Simulation summary

wurtzite AlN [P63mc], Ir on Al's site, net spin 1 μB at charge +1 and 2 μB at charge 0 by r²SCAN (remark: such values missed their lab check) -> emission width at 0 K (electron capture at charge +1) 0.50 eV, emission width at 0 K (hole capture at charge 0) 0.47 eV
(11-20) face of alpha-AlF₃, ligand transfer F* + HI → I* + HF, which hands I to a top Al atom (originally bonded to 5 F), 1.39 nm^2 surface supercell by transition-state theory on ωB97M-V//r²SCAN+rVV10 (remark: r2SCAN+rVV10 missed its lab check on barriers; the products lie above the transition state) -> log10 of the rate of crossing the barrier in s⁻¹ (from the gas at 1 Torr, per free site, 150 °C) 1.9, log10 of the rate of crossing the barrier in s⁻¹ (from the gas at 1 Torr, per free site, 250 °C) 1.9, log10 of the rate of crossing the barrier in s⁻¹ (from the gas at 1 Torr, per free site, 350 °C) 2.0, log10 of the rate constant of crossing the barrier in s⁻¹ (from the adsorbed state, 150 °C) 5.8, log10 of the rate constant of crossing the barrier in s⁻¹ (from the adsorbed state, 250 °C) 7.0, log10 of the rate constant of crossing the barrier in s⁻¹ (from the adsorbed state, 350 °C) 7.9
adsorbate-free Rh(111), band of the rock of CH3 bonded to In (the 2nd highest in wavenumber of 3 such; one mode per cell) at the reacting site after the step InMe3 → InMe2* + Me*, supercell cross-section 1.0 nm² by GGA-PBEsol (remark: not checked against measurements; the product may have lower forms) -> infrared intensity (per cell, field normal to the surface) 0.0 km/mol
[TiO(C₂H₅NO₂)₂(H₂O)₃]²⁺ complex in water, octahedral, singlet, ligand bound by 2 carboxyl O, protonated at amine N ×2; ligand, in any protonation state: glycinate by ωB97M-V/SMD//B3LYP-D4 with 12 explicit outer waters -> total intrinsic atomic orbital charge on the outer waters 0.45 e
gaseous Sc(SiMe3)Cl2, name: dichloro(trimethylsilyl)scandium by CCSD(T)//ωB97X-D3(BJ) (remark: not checked against measurements) -> vertical ionization energy 8.25 eV, adiabatic ionization energy (the cation is rearranged) 7.31 eV, vertical electron affinity 1.31 eV, adiabatic electron affinity 1.63 eV, anion vertical detachment energy 1.88 eV
Cl substituting for Ni at the coincidence interface of Si-terminated NiSi2(111) with Ta-terminated WC-type TaN(0001), one solute atom per 0.88 nm², matched at 7:12 surface cells, rotated by 10.9°, TaN strained by -1% and -1% by r²SCAN (remark: not checked against measurements; an idealized interface, with no sites tried inside the TaN; the host has moments that may be an artifact; the conductor would break within itself first) -> free-surface segregation energy from a substitutional site in bulk NiSi2 (negative if bound) (solute on the NiSi2 fracture surface) -5.54 eV
4H-SiC [P6₃mc, No. 186], Be_Si-Al_Si associate, 4H polytype, charge -1, spin 1, on the hexagonal site of Si and the hexagonal site of Si, about C1 symmetry, nucleus: Si with 4 C at 1.86 to 1.90 Å, 1.86 Å from the atom with the most spin by r²SCAN on HSE06 geometries (remark: the ground state is unsure; the isotropic part lacks core polarization) -> isotropic ²⁹Si hyperfine coupling a 12.4 MHz, axial ²⁹Si hyperfine coupling b (A∥ = a + 2b) -0.57 MHz
Si(001)-(2×1)-H surface with the in-plane lattice strained +3.0% from its unstrained value, neutral Pb atom on Si's site, periodic surface cell, 2.51 nm² by r²SCAN+rVV10 (remark: this method missed its lab check) -> segregation energy from the ninth atomic layer to the top atomic layer (negative if favourable) 0.01 eV, segregation energy from the ninth atomic layer to the second atomic layer (negative if favourable) -0.27 eV, segregation energy from the ninth atomic layer to the third atomic layer (between the dimer rows) (negative if favourable) -0.40 eV, segregation energy from the ninth atomic layer to the third atomic layer (under a dimer row) (negative if favourable) 0.15 eV, segregation energy from the ninth atomic layer to the fourth atomic layer (between the dimer rows) (negative if favourable) -0.27 eV, segregation energy from the ninth atomic layer to the fourth atomic layer (under a dimer row) (negative if favourable) 0.21 eV
NO* on Ru(0001) bearing 1.9 pre-adsorbed 1,3-cyclohexadiene (chd) molecules per nm², 1.59 nm² cell, chd: 1,3-cyclohexadiene by rev-vdW-DF2 (remark: this method missed its lab check on clean surfaces) -> adsorption energy (negative if bound) -3.05 eV
non-crystalline In–Ga–Zn oxide with [In]:[Ga]:[Zn] = 1:4:1, O atom (bonded to 3 Ga at 1.86 to 1.92 Å), melt-quench model no. 3, without defects by HSE06 on r²SCAN geometries (remark: such values missed their lab check; a learned potential made the glass) -> quadrupole coupling C_Q of ¹⁷O 6.14 MHz
B1 ZrN, zirconium-vacancy-assisted migration of zirconium-site germanium, path: the lowest for long-range travel by GGA-PBEsol (remark: a rival form or path lies close; not checked against measurements) -> lowest principal value of the saddle's elastic dipole less the ground state's orientation average (positive if it expands the crystal) 4.5 eV, middle principal value of the saddle's elastic dipole less the ground state's orientation average (positive if it expands the crystal) 8.1 eV, highest principal value of the saddle's elastic dipole less the ground state's orientation average (positive if it expands the crystal) 23.4 eV
underdense amorphous InGaZnO₄ of density 5.53 g/cm³, hydroxyl's O at interstitial H (charge +1) by r²SCAN with a full core hole (remark: such values missed their lab check; a learned potential made the glass; some sites aren't minima in HSE06; some sites include a lasting rearrangement of the glass) -> onset of the O K-edge absorption (where the cross-section reaches 0.25 Mb, with 1 eV broadening, calibrated to ZnO's measured peak, mean over the 5 sites where it's bonded to 2 In and 1 Zn) 533.33 eV, onset of the O K-edge absorption (where the cross-section reaches 0.25 Mb, with 1 eV broadening, calibrated to ZnO's measured peak, mean over the 3 sites where it's bonded to 3 In) 532.99 eV, onset of the O K-edge absorption (where the cross-section reaches 0.25 Mb, with 1 eV broadening, calibrated to ZnO's measured peak, mean over the 4 sites where it's bonded to 1 In and 1 Ga) 533.25 eV, onset of the O K-edge absorption (where the cross-section reaches 0.25 Mb, with 1 eV broadening, calibrated to ZnO's measured peak, mean over the 3 sites where it's bonded to 1 In, 1 Ga and 1 Zn) 533.62 eV, centroid of the O K-edge absorption (over 528 to 548 eV, with 1 eV broadening, calibrated to ZnO's measured peak, mean over 37 sites) 539.36 eV, centroid of the O K-edge absorption (over 528 to 548 eV, with 1 eV broadening, calibrated to ZnO's measured peak, lowest of 37 sites) 538.89 eV
hydroxylated (0001) slab of wurtzite ZnO (bridging OH: 5.6 nm⁻²), C atom (bonded to 2 H, C and Zn, and to Zn of the surface) of intact adsorbed ZnEt2, coverage = 0.92/nm2 by r²SCAN ΔSCF on r²SCAN+rVV10 geometries (remark: not checked against measurements; the slab has an unscreened polarization field; at best metastable, as a reacted form is lower; a bond of the surface opens) -> core-level C 1s binding-energy shift (relative to C bonded to 2 H, C and Zn in gaseous ZnEt2) -1.80 eV, initial-state part of the C 1s shift (relative to C bonded to 2 H, C and Zn in gaseous ZnEt2) -0.26 eV, final-state (screening) part of the C 1s shift (relative to C bonded to 2 H, C and Zn in gaseous ZnEt2) -1.54 eV
TiSi₂ [Cmcm, No. 63], Zn_Si, lowest of the nonequivalent sites, elemental-reference or zero-vacancy-energy bounds for the rich limits, equilibrium with other compounds disregarded by optB86b-vdW on r²SCAN geometries (remark: not checked against measurements) -> solution energy (Ti-rich, Zn from bulk Zn) -0.73 eV, solution energy (Si-rich, Zn from bulk Zn) 0.12 eV
Si₃H₈ on the Co/Si-terminated (100) surface of CoSi at an initial PF₃ coverage of 4.3 nm⁻², cell cross-section 1.17 nm^2 by optB88-vdW//rev-vdW-DF2 (remark: the same calculation in rev-vdW-DF2 missed its lab check on clean surfaces) -> adsorption energy (negative if bound) -1.25 eV
AlP (F-43m) with O on 6.25% of the P sites (1.5×10²¹ cm⁻³), periodic array of neutral dopants, at the undoped r2SCAN lattice, site symmetry 3m, no spin-orbit coupling by HSE06 on r²SCAN geometries (remark: not checked against measurements) -> share of the conduction band edge on O 1.8 %, spin splitting of the conduction band edge (minority minus majority) -0.151 eV
clean monoclinic ZrO₂(-111) slab, surface Zr atom (bonded to 6 O, and to F of the adsorbate; 1.1 Å below the adsorbate-free surface's top heavy atom; one of 3 alike) beside intact adsorbed WF6, coverage = 0.75/nm2 by PBEsol ΔSCF on r²SCAN+rVV10 geometries (remark: its lab check passed, but had no case like this; at best metastable, as a reacted form is lower; less sure for a transition metal in a compound) -> core-level Zr 3d5/2 binding-energy shift (relative to the substrate's own line) 0.20 eV
the reaction Mo(NH)I* → Mo(HI)N* on Mo/N-terminated β-Mo2N(001) by optB88-vdW//rev-vdW-DF2 (remark: the same calculation in rev-vdW-DF2 missed its lab check; the program warned about an electronic state; a lower path, on which other bonds change too, may exist) -> activation barrier from the adsorbed reactant 3.00 eV
single O vacancy in the near-interface region of an amorphous SiO₂/(010)-oriented β-Ga₂O₃ structure, site 2.4 Å inside β-Ga₂O₃, measured from interface 1, coordinated by 4 Ga by HSE (remark: one site in one model; this method missed its lab check) -> effective correlation energy U (charge +1) -0.77 eV
reaction [Y(NO₃)(H₂O)₇]²⁺ ⇌ [Y(NO₃)(OH)(H₂O)₅]⁺ + H₂O + H⁺ in aqueous solution, ligand, in any protonation state: nitrate by DLPNO-CCSD(T)/CBS//B3LYP-D4 plus ωB97M-V/SMD solvation with no outer waters and a literature proton hydration energy (remark: the same calculation in ωB97M-V/SMD missed its lab check; the method's mean absolute error on like measurements is 4.4 log units) -> pKa at 25 °C 6.4
In at the Rh(111)/β-Si₃N₄(0001) coincidence interface, one solute atom per 1.56 nm², with Si₃N₄ strained 2% and 2% to fit a 25:3 surface-cell match at 30° rotation by r²SCAN (remark: not checked against measurements; an idealized interface, with no sites tried inside the Si3N4) -> segregation energy from a substitutional site in bulk Rh (negative if bound) (most stable site) -0.76 eV
zinc-blende GaAs [F-43m], N on As's site next to Sn on Ga's site, charge 0, spin 1/2, about C3v symmetry, nucleus: Ga with 1 N at 2.03 Å and 3 As at 2.47 to 2.52 Å, 2.03 Å from the atom with the most spin, mean of 3 alike by HSE (remark: the isotropic part lacks core polarization) -> principal ⁶⁹Ga hyperfine value (smallest in size) 26.4 MHz, principal ⁶⁹Ga hyperfine value (middle in size) 26.5 MHz, principal ⁶⁹Ga hyperfine value (largest in size) 37.1 MHz
Ni(iPr-dad)2/O₂/NH₃ thermal ALD of Ni on Ni(111), doses: 10 Pa for 2 s then 100 Pa for 10 s then 100 Pa for 10 s, with 5 s purges, iPr-dad: 1,4-diisopropyl-1,4-diazabutadiene by a mean-field microkinetic model on optB88-vdW//rev-vdW-DF2 (worse than guessing on published processes) (remark: this model missed its lab check; the model has no sink for the precursor's carbon, so any that stays limits growth; saturation is unsure, as dense layers rebuild the surface) -> lowest temperature of the ALD window (scanned from 50 to 400 °C) 250 °C
IrSi [Pnma, No. 62], Beᵢ by RPBE on r²SCAN geometries (remark: not checked against measurements) -> solution energy (against bulk Be) -0.13 eV